Calculated properties

Q: What does LDA give for chlorine replacing bromine (Cl(Br)) in rhombohedral Br₂IK (R3̄m) (1-in-14 replacement) (remark: doubtful: it includes the strain energy of another functional's geometry)?
A: The substitution energy E_sub is -0.23 eV.

Q: What does PET-MAD-S 1.6 (machine-learned potential) give for zirconium replacing scandium (Zr(Sc)) in C14 Laves phase ScTc₂ (1-in-12 replacement)?
A: The substitution energy E_sub is -0.09 eV.

Q: What does r2SCAN give for titanium replacing molybdenum (Ti(Mo)) in scheelite-type calcium molybdate (I4₁/a) (1-in-8 replacement) (remark: doubtful: it includes the strain energy of another functional's geometry)?
A: The substitution energy E_sub is 2.33 eV.

Q: What does PET-OMat-S (machine-learned potential) give for gadolinium replacing indium (Gd(In)) in indium monotelluride-II (1-in-16 replacement)?
A: The substitution energy E_sub is -2.13 eV.